Simulation summary

| formula | space group | method | remark | result | measured |
|---|---|---|---|---|---|
| Ti₅Ga₄ | P6₃/mcm | r2SCAN meta-GGA | the magnetic order is undecided | largest atomic magnetic moment 0.65 Bohr magnetons; magnetisation μ_0M 0.20 T; magnitude of the spin polarization at the Fermi level 0.00 %; ferromagnetic stabilization energy relative to the lowest competing magnetic order 1 meV per magnetic atom | - |
| CrF3 | Imma | r2SCAN+U | - | largest atomic magnetic moment 2.39 Bohr magnetons; magnetisation μ_0M 0.00 T; ferromagnetic stabilization energy relative to the lowest competing magnetic order -22 meV per magnetic atom | CrF3 (rhombohedral VF3 type, R-3c): ordered moment 3 μB (for Cr, neutron diffraction) |